Rb2TlNO4 (Imm2) by r2SCAN+D3(BJ)-ATM → calculated E_gap 3.32 eV
AlPGeS (P3m1) by HSE06+D3(BJ) → calculated E_gap 1.23 eV
SrGe2BrCl5 (Cm) by HSE06 (remark: doubtful: the cells may differ in a second way, such as a distortion that only some of them made, so their differences needn't come from the stated change) → calculated E_gap 3.64 eV
NbRhPtCu (I-4m2) by rMS-RPBEl → calculated E_gap 0.00 eV
InGa3P3Sb (P3m1), (11-20) biaxial strain, ε = -0.8% by PBEsol → calculated E_gap 0.00 eV
W2CrSe4Te2 (P3m1) by rVV10 (remark: not the ground state; doubtful) → calculated E_gap 0.62 eV
Hf3S2Se2Te2 (C2/m) by HSE06+D3(BJ) → calculated E_gap 0.00 eV
Zn3PBrI2 (Pm) by PBEsol → calculated E_gap 1.83 eV
TlSbF4 (C2) by rSCAN → calculated E_gap 4.34 eV
Cd2SeTe (P3m1) by HISS → calculated E_gap 1.40 eV
CaPbHf2O6 (Imm2) by PBEsol → calculated E_gap 3.29 eV
Mg6CdO7 (Immm) by HSE12 → calculated E_gap 4.61 eV
Na2TlInBr4 (P2/m) by LDA → calculated E_gap 2.30 eV
K2TiH6 (P-62m), constrained to the K2HfH6 lattice by DD-r2SCANH → calculated E_gap 4.67 eV
Pb4CdTe5 (I4/m) by BEEF-vdW → calculated E_gap 0.20 eV
BaTiMnSb2O (Pmmm) by HSE06 (remark: doubtful) → calculated E_gap 0.00 eV
RhNiCu2 (Fm-3m), constrained to the RhNiZn2 lattice by WC → calculated E_gap 0.00 eV
Y6Pd2LiZn3 (I4mm), on the lattice of Y6Pd2LiAg3 by r2SCAN+SOC → calculated E_gap 0.00 eV
Ti3Au2In (P4/mmm) by HSE06 → calculated E_gap 0.00 eV
Sc2NiPd (P4/mmm) by r2SCAN+SOC → calculated E_gap 0.00 eV
Cd4As5P3 (P2) by r2SCANh → calculated E_gap 1.27 eV
KCu3O2 (P-3m1) by TASK → calculated E_gap 2.19 eV
InAu2Bi (Pmmn) by BEEF-vdW → calculated E_gap 0.00 eV
HgZn3S2Te2 (P3m1) by HSEsol → calculated E_gap 0.18 eV
V3PtB4 (Pmmm) by WC → calculated E_gap 0.00 eV
Sr3VPO8 (R3m) by PBEsol → calculated E_gap 3.83 eV
Mg3Pd6Ag2Au (C2/m), +0.8% biaxial strain in the (001) plane by optB88-vdW → calculated E_gap 0.00 eV
YZnNiGe2 (F222) by HSE03 → calculated E_gap 0.00 eV
MnCo2In (Fm-3m) by HSEsol → calculated E_gap 0.00 eV
Mg4CuGa (I422), (100) biaxial strain, ε = -3% by HSE03 → calculated E_gap 0.00 eV
BaTi2P2 (I4/mmm) by LDA → calculated E_gap 0.00 eV
Ta2WAl3 (R-3m) by PBEsol → calculated E_gap 0.00 eV